Calculated properties

- BiCsSn (space group P-4m2): r2SCAN elastic shear modulus 6 GPa, Young modulus 16 GPa
- Al3N5ZnZr (space group P63mc): r2SCAN density 4.57 g/cm^3, energy relative to competing phases 27 meV per atom, cohesive energy E_c 5.59 eV per atom
- trirutile CoO6Ta2: r²SCAN+U B_0 207 GPa
- CaNi2Pr2 (space group R-3m): r2SCAN B_0 35 GPa
- Co3Ge2Sn (space group P-62m): r2SCAN density 8.33 g/cm^3, energy relative to competing phases 80 meV per atom, cohesive energy E_c 4.19 eV per atom, electronic density of states at the Fermi level N(E_F) 0.29 per eV per atom
- C2HfZr (space group R-3m): Meep, on r²SCAN wire-grid extinction ratio (ER) at λ = 248 nm 38.8 dB, WGP transmittance at 248 nm 43 %
- CdIn4P4Se (space group R3m), temperature: 300: r²SCAN+rVV10 phonon thermal conductivity κ_ph in the direction where it is highest, from the Boltzmann equation with r2SCAN at 300 K 14.59 W m-1 K-1, average lattice thermal conductivity κ_L at 300 K without isotope scattering (Boltzmann transport equation, r2SCAN) 12.65 W m-1 K-1, proportion of heat-carrying phonon scattering due to four-phonon interactions in an r2SCAN BTE calculation at 300 K 23.7 %, phonon mean free path at 50% cumulative lattice thermal conductivity at 300 K (BTE, r2SCAN) 103.3 nm, lattice contribution to the thermal conductivity along a at 300 K (Boltzmann transport, r2SCAN functional) 14.59 W m-1 K-1, lattice thermal conductivity along the b axis at 300 K (BTE, r2SCAN) 14.59 W m-1 K-1
- TlCdZn2O4 (space group I-42m): r2SCAN (remark: the magnetic order is undecided) magnetic moment 0.04 μ_B/atom